DFT results

* Zr(C2H5)Cp2Cl adsorbed on Al-terminated D023-ZrAl3(110): rev-vdW-DF2 net Bader charge on the adsorbate -0.16 e, work function change on adsorption (one adsorbate per 2.45 nm²) -0.55 eV, highest harmonic wavenumber of the adsorbate 3161 cm-1
* InCl3 adsorbed at the bare (-111) face of monoclinic ZrO2, 0.75 intact molecules per nm²: r²SCAN+rVV10 net Bader charge on the adsorbate -0.11 e, vacuum level shift on adsorption 0.66 eV
* CH3CH2I(ads) on N(CH3)2-precovered Mo(110) with a N(CH3)2 areal density of 4.5 × 10^14 cm⁻², 1.12 nm² surface supercell: rev-vdW-DF2 (remark: the program warned about an electronic state; the layer rearranges into a higher form than its reference, and a lower one may exist) net Bader charge on the adsorbate -0.16 e, work function change on adsorption -0.14 eV, highest harmonic wavenumber of the adsorbate 3076 cm-1
* ZrCl4 adsorbate on Ge(111) with a complete Ge–H termination layer, 0.80 intact molecules per nm²: r²SCAN+rVV10 net Bader charge on the adsorbate -0.06 e, vacuum level shift on adsorption 0.45 eV
* SiH2CH3 adsorbed on Si-terminated Mo3Si(110) precovered with 7.4 CH3 per nm², 1.35 nm² cell: rev-vdW-DF2 (remark: the layer has a lower arrangement that the search missed) net Bader charge on the adsorbate -0.29 e, work function change on adsorption -0.18 eV, highest harmonic wavenumber of the adsorbate 3044 cm-1
* AlH(CH3)2_ad on the RhAl(110) facet terminated by both Al and Rh and already bearing CH3 at a surface density of 7.9 nm⁻², 1.01 nm² surface supercell: rev-vdW-DF2 net Bader charge on the adsorbate 0.00 e, work function change on adsorption 0.36 eV, highest harmonic wavenumber of the adsorbate 3003 cm-1
* Ir(acac)(CO)2 adsorbed on Ir(211) precovered with 4.4 Al per nm², 1.82 nm² cell, acac: acetylacetonate: rev-vdW-DF2 (remark: an adsorbed state may be short-lived) net Bader charge on the adsorbate -1.84 e, work function change on adsorption -0.37 eV, highest harmonic wavenumber of the adsorbate 3113 cm-1
* atomic Al adsorbed on Al/Cu-terminated η2-CuAl(001) (axes b < c < a): rev-vdW-DF2 net Bader charge on the adsorbate 0.25 e, work function change on adsorption (one adsorbate per 1.23 nm²) 0.18 eV, highest harmonic wavenumber of the adsorbate 209 cm-1